First-principles data

Crystal; Space group; System; Functional; Remark; Result
monoclinic Pd4CuSn (010) surface; C2/m, #12; t_film = 12.9 Å; SOGGA; doubtful: it includes the strain energy of another functional's geometry; surface energy 1.8 J/m²
cubic YCu6O8Cl; Fm-3m, #225; -; DFT (PBEsol); -; density of states within about 0.4 eV of the Fermi level 0.479 states/eV per atom
trigonal Ti6MnP2; P31m, #157; vanadium at the titanium position (12-fold site), 1-in-18 replacement; r2SCAN-L; -; density of states within about 0.4 eV of the Fermi level 0.990 states/eV per atom
hexagonal TiMoAlN; P63mc, #186; vanadium at the molybdenum position, 1-in-8 replacement; r2SCAN meta-GGA; -; density of states within about 0.4 eV of the Fermi level 0.548 states/eV per atom
cubic Ir7Rh; Fm-3m, #225; neutral iridium-site vacancy (next to 12 Ir), supercell size: 32 atoms, chemical potential limit: Rh-rich; r2SCAN+SOC; doubtful; formation energy 1.6 eV
monoclinic tellurium disulfide (TeS2); C2, #5; -; DFT-LDA; -; "shear modulus (Hill average) 21.60 GPa; Young's modulus (Hill average) 53.23 GPa; Poisson's ratio (Hill average) 0.232; longitudinal speed of sound in a polycrystal 3.682 km/s; transverse speed of sound in a polycrystal 2.174 km/s; elastic Debye temperature 251.4 K"
monoclinic ZrTiGe2O8; Cm, #8; neutral titanium antisite on the germanium site (5-fold site), 36 atoms per supercell, pure elements as reference; HSE06 hybrid DFT; doubtful: it includes the strain energy of another functional's geometry; formation energy -5.1 eV
orthorhombic Pt2GeSn (100) surface; Pmmn, #59; t_film = 6.0 Å; HSE06 hybrid DFT; doubtful: it includes the strain energy of another functional's geometry; surface energy 1.1 J/m²